First-principles data

Formula; Symmetry; Theory; Result
C28H32N2O4S4; P-1; r²SCAN+rVV10; "number of electrons in occupied 2p states per C atom 2.9; centroid of the occupied C 2p PDOS (E_VBM = 0) -4.84 eV; number of electrons in occupied 1s states per H atom 0.7; centroid of the occupied H 1s PDOS (E_VBM = 0) -5.32 eV; number of electrons in occupied 2p states per O atom 4.8; centroid of the occupied O 2p PDOS (E_VBM = 0) -3.69 eV"
MnAsO2; P-1; r²SCAN+U; "number of electrons in occupied 3d states per Mn atom 5.0; occupied Mn 3d band centre relative to E_F -4.88 eV; number of electrons in occupied 4s states per As atom 1.8; occupied As 4s band centre relative to E_F -10.04 eV; number of electrons in occupied 4p states per As atom 2.4; occupied As 4p band centre relative to E_F -3.99 eV"
LaCu2Zn9; I41/amd; r2SCAN; "number of electrons in occupied 3d states per Zn atom 10; occupied Zn 3d band centre relative to E_F -7.52 eV"
C16H13NO3; P-1; r²SCAN+rVV10; "number of electrons in occupied 2p states per C atom 2.7; centroid of the occupied C 2p PDOS (E_VBM = 0) -5.31 eV; number of electrons in occupied 1s states per H atom 0.7; centroid of the occupied H 1s PDOS (E_VBM = 0) -5.98 eV; number of electrons in occupied 2p states per O atom 4.5; centroid of the occupied O 2p PDOS (E_VBM = 0) -4.88 eV"